{"formula": "Mg₅Ga₂Se₈", "sg": "P2", "xc": "the study of doping limits (r2SCAN, against HSE06's band edges)", "p-type Fermi-level pinning energy above the valence-band maximum [eV]": 0.76, "n-type doping limit below the conduction band minimum [eV]": 0.71, "minimum of the electron and hole doping limits [eV]": 0.71}
{"formula": "Sr₂Cu₂ZnO₂Te₂", "sg": "I4/mmm", "case": "(105) slab", "xc": "DFT-r2SCAN", "ionisation energy [eV]": 3.4}
{"formula": "fluorite-type platinum dialuminide", "xc": "DFT-r2SCAN", "theoretical density [g cm⁻³]": 8.04, "cohesive energy [eV per atom]": 5.25, "DOS at E_F [per eV per atom]": 0.38, "measured": "density = 7.963 g/cm³ (X-ray)"}
{"formula": "NaLiBe₃O₄", "sg": "I4/m", "xc": "a fit to the RPA's screening (on r2SCAN's bands)", "reciprocal screening length [Å⁻¹]": 1.45}
{"formula": "C5A3 (pentacalcium trialuminate)", "xc": "r2SCAN (on a learned potential's structures, which DFT didn't relax again where its forces were small, with any size correction from that potential's own relaxations)", "copper interstitial migration energy along the most favorable pathway [eV]": 0.85}
{"formula": "K₃Yb₂(PO₄)₃", "sg": "Ia3̄d", "xc": "DFT-HSE06", "theoretical minimum direct band gap [eV]": 4.47}
{"formula": "AcAsS", "sg": "P21/m", "xc": "r2SCAN+rVV10", "V/N [Å³ per atom]": 26}
{"formula": "LiTaO2", "sg": "R-3m", "xc": "DFT-r2SCAN", "heat of formation [eV per atom]": -2.6}